Within r2SCAN+D3(BJ), hafnium ditelluride (HfTe2) (space group R-3m) is found to have a min. optical phonon freq. at Γ (imag. as negative) of 17.02 cm-1.
lutetium oxyorthosilicate (Lu2SiO5) (space group C2/c) was studied in DFT-r2SCAN, where its min. optical phonon freq. at Γ (imag. as negative) equals 82.12 cm-1.
Within DFT-PBEsol, GaB2As2Sb (space group P3m1) is found to have a min. optical phonon freq. at Γ (imag. as negative) of 64.75 cm-1, a directionally averaged lattice thermal conductivity κL at 300 K of 46.08 W m-1 K-1, a κph(300 K) perpendicular to the c axis of 53.45 W m-1 K-1, a phonon thermal conductivity along the c-axis at 300 K of 31.35 W m-1 K-1 and a directionally averaged lattice thermal conductivity at 300 K without isotope scattering of 48.06 W m-1 K-1.
AgHg2InSe4 (space group I-42m) was studied in DFT-r2SCAN, where its min. optical phonon freq. at Γ (imag. as negative) equals 20.38 cm-1.
RhCuTe4 (space group P2/m) was studied in DFT-PBEsol, where its min. optical phonon freq. at Γ (imag. as negative) equals 66.92 cm-1.
Within SevenNet-0 (machine-learned potential), Cs2SnCl3Br (space group I4mm) is found to have a min. optical phonon freq. at Γ (imag. as negative) of 19.23 cm-1.
PdKNa2Cl5F (space group Cm) was studied in DFT-r2SCAN, where its min. optical phonon freq. at Γ (imag. as negative) equals -38.38 cm-1.
MgPt2In (space group I4/mmm) was studied in DFT-r2SCAN, where its min. optical phonon freq. at Γ (imag. as negative) equals 79.57 cm-1.